Computed values

β-Si3N4(0001) with 6.0 NH2 and 6.0 NH per nm², reaction N-H* + GeMe4 → N-GeMe3* + CH4 (first ligand exchange), 1.50 nm² cell | r2SCAN+rVV10 | energy of the slab's highest occupied state with respect to vacuum after reaction and desorption of any gaseous byproduct: -4.33 eV | vacuum-referenced LUMO level of the slab after the step and desorption of any gaseous product: -0.62 eV | Δμz per cell (z outward, surface after the step minus surface before, any gaseous product removed): -0.07 e Å
AlN(000-1) covered with H, reaction GaCl3(g) + H* → GaCl2* + HCl(g) (exchange with a surface group; the molecule's Cl atom bonds to the surface group's H atom, and the rest of the molecule stays on the surface) at a surface N atom, H on three top atoms in four, 1.00 nm² cell | r2SCAN+rVV10 (remark: its k-points omit Γ, so the gap may be too wide) | vacuum-aligned highest occupied eigenvalue of the initial slab: -4.29 eV | vacuum-referenced LUMO level of the slab prior to the reaction: -0.70 eV | energy of the slab's highest occupied state with respect to vacuum after reaction and desorption of any gaseous byproduct: -5.75 eV | vacuum-referenced LUMO level of the slab after the step and desorption of any gaseous product: -1.89 eV
α-cristobalite SiO2(101) with 2.4 OSiMe3 and 2.4 OH per nm², reaction O-H* + InMe3 → O-InMe2* + CH4 (first ligand exchange), 1.63 nm² cell | r2SCAN+rVV10 | energy of the slab's highest occupied state with respect to vacuum after reaction and desorption of any gaseous byproduct: -6.21 eV | vacuum-referenced LUMO level of the slab after the step and desorption of any gaseous product: -1.01 eV | Δμz per cell (z outward, surface after the step minus surface before, any gaseous product removed): 0.11 e Å
(110) face of GaAs with no preadsorbed species, etch step *AsH + HCl(g) → Cl (on 1 Ga) + *AsH-H (HCl splitting its H-Cl bond; once the site has reacted with 1 HCl), 1.35 nm² cell | r2SCAN+rVV10 (remark: its k-points omit Γ, so the gap may be too wide) | pre-reaction highest occupied energy level of the slab with respect to vacuum: -5.76 eV | E_LUMO − E_vac of the slab before reaction: -4.06 eV
slab of Ge(111) whose top-layer atoms are each capped with one H, etch step (*Ge)GeF3 + HF(g) + NH3(g) → *GeH + GeF4(g) + NH3(g) (HF breaking the last Ge-Ge back bond, with NH3 as the proton's relay; once the site has reacted with 2 HF), 1.25 nm² cell | r2SCAN+rVV10 (remark: its k-points omit Γ, so the gap may be too wide) | pre-reaction highest occupied energy level of the slab with respect to vacuum: -5.44 eV | E_LUMO − E_vac of the slab before reaction: -3.97 eV
adsorbate-free amorphous Al2O3, etch step CH3Cl(g) → CH3 (on 1 O) + Cl (on 1 Al), with the surface's O-Al and O-Al formed, and O-Al parted (CH3Cl breaking its C-Cl bond), 1.11 nm² cell | r2SCAN+rVV10 (remark: one patch of a glass that a learned potential made) | pre-reaction highest occupied energy level of the slab with respect to vacuum: -7.20 eV | E_LUMO − E_vac of the slab before reaction: -2.90 eV | out-of-plane dipole change per cell at the transition state (relative to the surface before reaction, positive outwards): 0.32 e Å